First-principles data

crystal  space group  system  functional  volume [A^3/atom]
Ti₂MoB₆  R-3m, No. 166  -  PBE  9
NiCu₃  Pmmm, No. 47  -  PBEsol  11
SiGe  Pmma, No. 51  -0.5% biaxial strain in the (001) plane  GFN1-xTB (tight binding)  23
CsCl-type CoAl  -  at 9 GPa  LDA  10